Simulation summary

Formula; Symmetry; Case; Theory; Remark; Result
gas-phase ion-pair formation e⁻ + RhMeCl2 → RhMeCl⁺ + Cl⁻ + e⁻; -; -; PBE0-D3(BJ)//ωB97X-D3(BJ); "not checked against measurements; a ground state's spin is unsure"; thermodynamic threshold (T = 0 K) 8.14 eV
O_i in an amorphous-HfO₂ stack bounded by W(110) electrodes, with 6.2 more O atoms per nm²; -; 1.3 Å from the outermost electrode layer at interface 1, areal density 8.8×10¹³ cm⁻²; LAK; "one site in one model; includes a wider rearrangement of the stack; not checked against measurements"; E_f at the electrode's E_F (O₂ molecule reference) -3.88 eV
InGaZnO4; P2/m; Si on Ga's site next to Si on Ga's site, Ga and Zn ordered in rows, charge +2, atom: Si with 4 O at 1.63 to 1.66 Å, part of the defect; DFT-r2SCAN; -; ground-state partial charge on silicon from Bader analysis 3.20 e
beta-Ga2O3; C2/m; N on O's site next to a vacancy of Ga, charge +3, spin 1/2, on the Ga site with 4 O at a mean 1.84 Å and the O site with 3 Ga at a mean 1.91 Å, about Cs symmetry, nucleus: Ga with 5 O at 1.89 to 2.04 Å, 3.22 Å from the atom with the most spin; DD-PBE0 on HSE06 geometries; the isotropic part lacks core polarization; "isotropic hf interaction constant a of ⁶⁹Ga 10.3 MHz; axial hyperfine coupling constant b of ⁶⁹Ga (with A∥ = a + 2b) 1.50 MHz"
amorphous In-Ga-Zn oxide (In:Ga:Zn = 2:1:1); -; "O atom (bonded to 1 In and 2 Ga; 3.17 Å from the defect) at an O vacancy holding two H (charge 0; as two H on metals; the missing O was bonded to 4 In; nearest metals In at 1.9 Å, In at 2.4 Å, In at 2.6 Å, In at 3.5 Å and In at 3.6 Å)"; DFT-r2SCAN; "not checked against measurements; a learned potential made the glass; includes a lasting rearrangement of the glass; with the core hole its sign may differ"; "ΔE_B(O 1s, initial state) with respect to the pristine-film O average 0.62 eV; defect-induced initial-state shift in the O 1s binding energy of the same atom 0.18 eV"
Cu(111) (clean surface); -; "reaction RuCp2 → C10H9Ru* + H* (by C-H scission; RuCp2 = bis(cyclopentadienyl)ruthenium) at a full inhibitor layer of acetylacetone (enol) (bound by Hacac → C5H7O2* + ½ H2; 2.7 per nm²), 1.48 nm² surface unit cell"; optB88-vdW//r2SCAN+rVV10; "not checked against measurements; the inhibitors move aside, over an unknown barrier"; "apparent activation energy relative to the separated reactants 1.02 eV; activation barrier relative to the adsorbed state 1.69 eV; inhibitor-induced shift in transition-state energy (inhibited minus uninhibited surface, each at its best site) 0.62 eV; ΔE_rxn (separated reactants → adsorbed products) 0.34 eV"
monoclinic HfO2; P21/c; N on O's site, on the O site with 4 Hf neighbours at a mean 2.20 Å, net spin 1 μB at charge 0 and 0 μB at charge -1, in a metastable form at charge 0; HISS; "one charge is never the lowest (negative U); the host also self-traps holes; such values missed their lab check"; free-to-bound emission linewidth at 0 K (hole capture in charge state -1) 0.52 eV
splitting of adsorbed NH₂ into adsorbed NH and one hydrogen adatom on the nitrogen-terminated (101̄1) plane of epsilon-phase TaN; -; -; harmonic transition-state theory on RPBE//rev-vdW-DF2; -; "decadic logarithm of the forward rate coefficient in s⁻¹ at 200 °C 3.2; decadic logarithm of the forward rate coefficient in s⁻¹ at 300 °C 4.9; decadic logarithm of the forward rate coefficient in s⁻¹ at 400 °C 6.2; log10 of the reverse rate coefficient in s⁻¹ per surface site at 300 °C, for unit coverages of the reacting species -1.1"
gas-phase dissociative electron attachment e⁻ + Mo(NtBu)2(NMe2)2 → Mo(NtBu)2(NMe2) + NMe2⁻; -; -; ωB97M-V//ωB97X-D3(BJ); not checked against measurements; thermodynamic threshold (T = 0 K) 2.63 eV
fluorinated α-Al₂O₃ (0001) surface with an F coverage of 10.2 nm⁻²; -; reaction Al(NMe2)2* + F* → Al vacancy + AlF(NMe2)2(g) at a top Al atom (originally bonded to 3 F and 3 O), 1.37 nm² supercell with the surface rebuilt; HSE06-D3(BJ)//r2SCAN+rVV10; "not checked against measurements; the starting site has a lower form; the surface has many rebuilt forms, and lower ones may exist"; energy change on desorption of the etch product 6.10 eV
reaction Al(CH3CH(CH2)CH3)3* + TiCpCl3* → Al(CH3CH(CH2)CH3)3Cl* + TiCpCl2* on Al-terminated Al3Ti(110); -; -; RPBE//rev-vdW-DF2; only an estimate, as no saddle converged; activation energy E_a (reference: reactants adsorbed separately) 0.75 eV
the gas-phase ion-pair formation e⁻ + SbH2(OEt) → SbH(OEt)⁺ + H⁻ + e⁻; -; -; r2SCAN-D4//ωB97X-D3(BJ); not checked against measurements; thermodynamic threshold (T = 0 K) 9.64 eV
thermal ALD of NiAl on Al/Ni-terminated NiAl(110) from Ni(tmeda)Cl2, then AlI3, then H2; -; doses: 10 Pa for 2 s then 100 Pa for 10 s then 100 Pa for 10 s, with 5 s purges, tmeda: tetramethylethylenediamine; a mean-field microkinetic model on r2SCAN+rVV10//rev-vdW-DF2 (worse than guessing on published processes); "this model missed its lab check; the model has no sink for the precursor's carbon, so any that stays limits growth; the precursor may be bound too weakly, as this method favours another spin; no growth of NiAl; that may be false, as this functional puts deposition too far uphill"; "net GPC (Al, 100 °C) 0.00 atoms/nm²; net GPC (Ni, 100 °C) 0.00 atoms/nm²"
pair of neutral Al and P atoms in vacuum; -; lowest electronic state found, positive when P carries the partial positive charge; scalar-relativistic r2SCAN; -; "dipole moment at R = 0.125 Å 1.30 D; dipole moment at R = 0.15 Å 1.33 D; dipole moment at R = 0.2 Å 1.43 D; dipole moment at R = 0.25 Å 1.47 D; dipole moment at R = 0.3 Å 1.22 D; dipole moment at R = 0.35 Å -0.40 D"
amorphous In-Ga-Zn oxide (In:Ga:Zn = 1:1:2); -; "O atom (neighbours Zn at 1.87 Å (which has 4 O), Zn at 1.92 Å (4 O), In at 2.12 Å (5 O); 3.22 Å from the defect) at an O vacancy (charge +2; the missing O was bonded to 1 In, 1 Ga and 2 Zn; nearest metals Zn at 2.4 Å, Zn at 2.4 Å, Ga at 2.6 Å, Zn at 3.3 Å and Ga at 3.4 Å)"; HSE06 ΔSCF on r2SCAN geometries; "not checked against measurements; a learned potential made the glass; includes a lasting rearrangement of the glass; without the cell's charged background, about 0.2 eV higher per unit of positive charge"; O 1s core-level binding energy shift relative to the O average in the defect-free film -0.96 eV
AlN (wurtzite), Mg content 16.7% and Si content 16.7% of cation sites; -; stress-free, Al₃₂Mg₈Si₈N₄₈ SQS supercell, one configuration, monodomain; DFT-PBEsol; not checked against measurements; "elastic tensor component C11 347 GPa; elastic tensor component C12 129 GPa; elastic tensor component C13 104 GPa; elastic tensor component C33 321 GPa; elastic tensor component C44 103 GPa"